crystal, symmetry, method, Vickers hardness (empirical model) [GPa], isotropic aggregate VP [km/s], polycrystalline shear wave velocity [km/s], θD from elastic constants [K]
Al₄P₃N, P4̄3m, WC, 8.308, 8.315, 4.633, 592.7